{"compound": "CH₃CHOH adsorbed on the (0001) face of ruthenium after preadsorption of 1.9 C5H4CH3 groups per nm²", "system": "1.59 nm² cell", "method": "RPBE//rev-vdW-DF2", "remark": "the same calculation in rev-vdW-DF2 missed its lab check on clean surfaces; the clean surface's cell may differ in width", "change in E_ads with respect to the pristine surface (positive = less strongly bound) [eV]": 0.26}